Simulation summary

TlSbSe2 [P-1]; r2SCAN+rVV10; calculated electronic band gap: 1.15 eV; vs experiment: TlSbSe2 (monoclinic, P21): band gap = 0.82 eV (single crystal)